Computed values

When the O atom (of those within 4 Å) whose 1s level changes most at an O vacancy (charge +2) in amorphous oxide with a metal composition of In:Ga:Zn = 5:1:6 is calculated with r2SCAN with a full core hole (remark: such values missed their lab check; a learned potential made the glass; some sites aren't minima in HSE06; some sites include a lasting rearrangement of the glass), the centroid of the O K-edge absorption (over 528 to 548 eV, with 1 eV broadening, calibrated to ZnO's measured peak, mean over the 3 sites where it's bonded to 2 In and 1 Zn) is 538.41 eV, the centroid of the O K-edge absorption (over 528 to 548 eV, with 1 eV broadening, calibrated to ZnO's measured peak, mean over the 3 sites where it's bonded to 4 In) is 537.99 eV, the centroid of the O K-edge absorption (over 528 to 548 eV, with 1 eV broadening, calibrated to ZnO's measured peak, mean over the 5 sites where it's bonded to 1 In, 1 Ga and 2 Zn) is 538.46 eV, the centroid of the O K-edge absorption (over 528 to 548 eV, with 1 eV broadening, calibrated to ZnO's measured peak, mean over the 5 sites where it's bonded to 1 In and 3 Zn) is 538.52 eV, the shift of the onset of the O K-edge absorption (relative to the same atom without the defect, mean over 28 sites) is -0.33 eV and the shift of the onset of the O K-edge absorption (relative to the same atom without the defect, lowest of 28 sites) is -1.15 eV.

We ran LAK with a full core hole on r2SCAN geometries on the O atom (of those within 4 Å) whose 1s level changes most at an O vacancy (charge 0) in amorphous indium-zinc oxide (5:1 In:Zn) (remark: such values missed their lab check; a learned potential made the glass; most sites may ionize in a larger cell; some sites aren't minima in HSE06; some sites include a lasting rearrangement of the glass) and found that its centroid of the O K-edge absorption (over 528 to 548 eV, with 1 eV broadening, calibrated to ZnO's measured peak, mean over the 3 sites where it's bonded to 2 In and 2 Zn) is 538.47 eV, its centroid of the O K-edge absorption (over 528 to 548 eV, with 1 eV broadening, calibrated to ZnO's measured peak, mean over the 4 sites where it's bonded to 3 In) is 538.34 eV, its centroid of the O K-edge absorption (over 528 to 548 eV, with 1 eV broadening, calibrated to ZnO's measured peak, mean over the 8 sites where it's bonded to 3 In and 1 Zn) is 538.21 eV, its centroid of the O K-edge absorption (over 528 to 548 eV, with 1 eV broadening, calibrated to ZnO's measured peak, mean over the 4 sites where it's bonded to 4 In) is 538.07 eV, its shift of the onset of the O K-edge absorption (relative to the same atom without the defect, mean over 21 sites) is -0.26 eV and its shift of the onset of the O K-edge absorption (relative to the same atom without the defect, lowest of 21 sites) is -0.63 eV.

We ran r2SCAN with half a core hole on a random O atom in amorphous indium-zinc oxide (2:1 In:Zn) (defectless) (remark: such values missed their lab check; a learned potential made the glass) and found that its centroid of the O K-edge absorption (over 528 to 548 eV, with 1 eV broadening, calibrated to ZnO's measured peak, mean over the 9 sites where it's bonded to 4 In) is 538.34 eV and its centroid of the O K-edge absorption (over 528 to 548 eV, with 1 eV broadening, calibrated to ZnO's measured peak, mean over the 4 sites where it's bonded to 1 In and 3 Zn) is 538.71 eV.

When a hydroxyl's O at interstitial H (charge +1) in amorphous oxide with a metal composition of In:Ga:Zn = 2:2:1 is calculated with r2SCAN with half a core hole (remark: such values missed their lab check; a learned potential made the glass; some sites include a lasting rearrangement of the glass), the centroid of the O K-edge absorption (over 528 to 548 eV, with 1 eV broadening, calibrated to ZnO's measured peak, mean over the 3 sites where it's bonded to 2 In and 1 Ga) is 539.99 eV, the centroid of the O K-edge absorption (over 528 to 548 eV, with 1 eV broadening, calibrated to ZnO's measured peak, mean over the 4 sites where it's bonded to 2 In and 1 Zn) is 539.99 eV, the centroid of the O K-edge absorption (over 528 to 548 eV, with 1 eV broadening, calibrated to ZnO's measured peak, mean over the 4 sites where it's bonded to 3 In) is 539.85 eV, the centroid of the O K-edge absorption (over 528 to 548 eV, with 1 eV broadening, calibrated to ZnO's measured peak, mean over the 5 sites where it's bonded to 1 In and 1 Ga) is 540.47 eV, the centroid of the O K-edge absorption (over 528 to 548 eV, with 1 eV broadening, calibrated to ZnO's measured peak, mean over the 4 sites where it's bonded to 1 In, 1 Ga and 1 Zn) is 540.08 eV and the centroid of the O K-edge absorption (over 528 to 548 eV, with 1 eV broadening, calibrated to ZnO's measured peak, mean over the 3 sites where it's bonded to 1 In and 1 Zn) is 539.83 eV.